When the Ti-Fe-Ni compound Ti$_{4}$FeNi (space group Cmmm) is calculated with PBEsol+DMFT, the largest long-lived d-shell local moment in the paramagnetic state is 0.247 μ_B, the maximum short-time (τ = 0) d-shell moment is 1.708 μ_B and the mass enhancement factor is 1.286.

When the Mn-Au-Al compound Mn$_{2}$Au$_{3}$Al (space group P4mm) is calculated with PBEsol+DMFT, the largest long-lived d-shell local moment in the paramagnetic state is 3.855 μ_B and the maximum short-time (τ = 0) d-shell moment is 3.939 μ_B.

We ran PBEsol+DMFT on a (0001) slab of Mg-Ni compound MgNi$_{3}$ (space group P6$_{3}$/mmc) (8.2 Å thin film) and found that its largest long-lived d-shell local moment in the paramagnetic state is 0.333 μ_B, its maximum short-time (τ = 0) d-shell moment is 0.975 μ_B and its mass enhancement factor is 2.306.

We ran PBEsol+DMFT on titanium manganese gallium carbide (TiMnGaC) (space group P6$_{3}$mc) and found that its largest long-lived d-shell local moment in the paramagnetic state is 0.592 μ_B, its maximum short-time (τ = 0) d-shell moment is 2.024 μ_B and its mass enhancement factor is 1.609.

When a (11$\bar{2}$0) slab of titanium cobalt phosphide (TiCo$_{2}$P$_{2}$) (space group P$\bar{3}$m1) (3.6 Å thin film) is calculated with PBEsol+DMFT (remark: doubtful: the result may owe much to the strain of another method's geometry), the largest long-lived d-shell local moment in the paramagnetic state is 1.029 μ_B and the mass enhancement factor is 3.420.

When FeCo3PtNi3 (space group R-3m) is calculated with PBEsol+DMFT, the largest long-lived d-shell local moment in the paramagnetic state is 2.627 μ_B and the maximum short-time (τ = 0) d-shell moment is 2.820 μ_B.

When yttrium zinc iron oxide (YZnFeO$_{6}$) (space group P312) is calculated with PBEsol+DMFT, the largest long-lived d-shell local moment in the paramagnetic state is 2.517 μ_B and the maximum short-time (τ = 0) d-shell moment is 2.879 μ_B.

When HfTi3Cr2Ir2 (space group I4mm) is calculated with PBEsol+DMFT, the largest long-lived d-shell local moment in the paramagnetic state is 0.530 μ_B, the maximum short-time (τ = 0) d-shell moment is 2.046 μ_B and the mass enhancement factor is 1.360.

We ran PBEsol+DMFT on Al$_{2}$TiO$_{5}$ (aluminium titanate) (space group Cmc2$_{1}$) and found that its largest long-lived d-shell local moment in the paramagnetic state is 0.022 μ_B and its maximum short-time (τ = 0) d-shell moment is 1.166 μ_B.

When the Hf-Mn-Pd compound Hf$_{3}$MnPd$_{2}$ (space group P4mm) is calculated with PBEsol+DMFT, the largest long-lived d-shell local moment in the paramagnetic state is 3.386 μ_B and the maximum short-time (τ = 0) d-shell moment is 3.573 μ_B.

We ran PBEsol+DMFT on the Cr-Pd-Au compound CrPdAu$_{2}$ (space group P4/mmm) and found that its largest long-lived d-shell local moment in the paramagnetic state is 4.433 μ_B and its maximum short-time (τ = 0) d-shell moment is 4.503 μ_B.

When a Fe dopant on a Mn site in manganese iridium nitride (Mn$_{2}$IrN) (space group P$\bar{6}$m2) (1/18 substitution) is calculated with PBEsol+DMFT, the largest long-lived d-shell local moment in the paramagnetic state is 0.716 μ_B and the maximum short-time (τ = 0) d-shell moment is 2.162 μ_B.

When a (10$\bar{1}$0) slab of yttrium manganese arsenide (Y$_{6}$MnAs$_{2}$) (space group P$\bar{6}$2m) (20.2 Å thin film) is calculated with PBEsol+DMFT, the largest long-lived d-shell local moment in the paramagnetic state is 1.835 μ_B, the maximum short-time (τ = 0) d-shell moment is 2.808 μ_B and the mass enhancement factor is 1.365.

We ran PBEsol+DMFT on a Li dopant on a Cu site in Zr-Rh-Cu compound ZrRh$_{2}$Cu (space group Fm$\bar{3}$m) (1/8 substitution) and found that its largest long-lived d-shell local moment in the paramagnetic state is 0.049 μ_B and its maximum short-time (τ = 0) d-shell moment is 1.178 μ_B.

We ran PBEsol+DMFT on Mn$_{2}$CuAs$_{2}$O$_{8}$ (space group P$\bar{1}$) and found that its largest long-lived d-shell local moment in the paramagnetic state is 4.849 μ_B and its maximum short-time (τ = 0) d-shell moment is 4.864 μ_B.

When the Ti-Nb-Co-Al compound TiNbCo$_{4}$Al$_{2}$ (space group P4/mmm) is calculated with PBEsol+DMFT, the largest long-lived d-shell local moment in the paramagnetic state is 0.455 μ_B, the maximum short-time (τ = 0) d-shell moment is 1.704 μ_B and the mass enhancement factor is 1.843.

We ran PBEsol+DMFT on LaMnNP (space group P4/nmm) and found that its largest long-lived d-shell local moment in the paramagnetic state is 1.085 μ_B and its maximum short-time (τ = 0) d-shell moment is 2.131 μ_B.

We ran PBEsol+DMFT on an Al dopant on a Si site (next to 6 Cr and 4 Si) in chromium silicide (Cr$_{3}$Si$_{4}$) (space group I4/mmm) (1/20 substitution) and found that its largest long-lived d-shell local moment in the paramagnetic state is 0.183 μ_B and its maximum short-time (τ = 0) d-shell moment is 1.901 μ_B.

We ran PBEsol+DMFT on the Co-Ni compound CoNi$_{3}$ (space group P$\bar{6}$m2) and found that its largest long-lived d-shell local moment in the paramagnetic state is 1.010 μ_B and its maximum short-time (τ = 0) d-shell moment is 1.683 μ_B.

When the (001) surface of Ti2Rh (space group I4/mmm) (4.8 Å film) is calculated with PBEsol+DMFT, the largest long-lived d-shell local moment in the paramagnetic state is 0.308 μ_B, the maximum short-time (τ = 0) d-shell moment is 1.682 μ_B and the mass enhancement factor is 1.311.

When the Mn-Ni-Al compound MnNi$_{2}$Al$_{4}$ (space group R$\bar{3}$m) is calculated with PBEsol+DMFT, the largest long-lived d-shell local moment in the paramagnetic state is 1.831 μ_B and the maximum short-time (τ = 0) d-shell moment is 2.481 μ_B.

When strontium manganese nickel arsenide (SrMnNiAs$_{2}$) (space group I$\bar{4}$m2) is calculated with PBEsol+DMFT, the largest long-lived d-shell local moment in the paramagnetic state is 2.995 μ_B and the maximum short-time (τ = 0) d-shell moment is 3.305 μ_B.

When a (110) surface slab of Hf-Zr-Ag compound HfZr$_{2}$Ag (around 9 angstroms thick, outermost zirconium swapped out for titanium) is calculated with PBEsol+DMFT, the largest long-lived d-shell local moment in the paramagnetic state is 0.899 μ_B, the maximum short-time (τ = 0) d-shell moment is 1.839 μ_B and the mass enhancement factor is 1.469.

We ran PBEsol+DMFT on hafnium cobalt nickel silicide (Hf$_{2}$Co$_{3}$NiSi$_{4}$) (space group P$\bar{4}$m2) and found that its largest long-lived d-shell local moment in the paramagnetic state is 0.327 μ_B and its maximum short-time (τ = 0) d-shell moment is 1.361 μ_B.

We ran PBEsol+DMFT on vanadium platinum nitride (V$_{3}$PtN) (space group C2/m) and found that its largest long-lived d-shell local moment in the paramagnetic state is 0.335 μ_B, its maximum short-time (τ = 0) d-shell moment is 1.931 μ_B and its mass enhancement factor is 1.325.

When a Co dopant on a Pt site (site 3 of 3) in PtS (platinum monosulfide) (space group P4$_{2}$/m) (doped with 6.25% cobalt) is calculated with PBEsol+DMFT, the largest long-lived d-shell local moment in the paramagnetic state is 1.202 μ_B and the maximum short-time (τ = 0) d-shell moment is 1.541 μ_B.

When iron gallium germanide (Fe$_{6}$GaGe) (space group P$\bar{6}$m2) is calculated with PBEsol+DMFT, the largest long-lived d-shell local moment in the paramagnetic state is 1.395 μ_B and the maximum short-time (τ = 0) d-shell moment is 2.146 μ_B.

When vanadium tungsten carbide (VWC$_{2}$) (space group P4/mmm) is calculated with PBEsol+DMFT, the largest long-lived d-shell local moment in the paramagnetic state is 0.218 μ_B, the maximum short-time (τ = 0) d-shell moment is 1.789 μ_B and the mass enhancement factor is 1.195.

We ran PBEsol+DMFT on a sheet of VSe2 (space group R3m) (1 layer) and found that its largest long-lived d-shell local moment in the paramagnetic state is 0.612 μ_B, its maximum short-time (τ = 0) d-shell moment is 1.866 μ_B and its mass enhancement factor is 1.668.

When a (11$\bar{2}$0) slab of Co-Pd-Ni compound Co$_{3}$PdNi$_{2}$ (space group P$\bar{6}$m2) (3.8 Å thin film) is calculated with PBEsol+DMFT, the largest long-lived d-shell local moment in the paramagnetic state is 1.868 μ_B and the maximum short-time (τ = 0) d-shell moment is 1.969 μ_B.

When a Mn dopant on a Co site in Nb-Fe-Co compound Nb$_{2}$Fe$_{3}$Co (space group R$\bar{3}$m) (1/4 substitution) is calculated with PBEsol+DMFT, the largest long-lived d-shell local moment in the paramagnetic state is 1.170 μ_B and the maximum short-time (τ = 0) d-shell moment is 2.384 μ_B.

When a Na dopant on a K site in potassium lithium chromium fluoride (K$_{2}$LiCrF$_{6}$) (space group Fm$\bar{3}$m) (1/8 substitution) is calculated with PBEsol+DMFT, the largest long-lived d-shell local moment in the paramagnetic state is 2.929 μ_B and the maximum short-time (τ = 0) d-shell moment is 3.013 μ_B.